Crystal & Symmetry & Functional & Result \\
\hline
Nb$_{2}$Rb$_{3}$AsSe$_{11}$ & Cc & r2SCAN+rVV10 & net magnetization 0.00 μB/atom \\
orthorhombic TlTcO4 & Pnma & r²SCAN & volume per atom 18.0 Å3/atom \\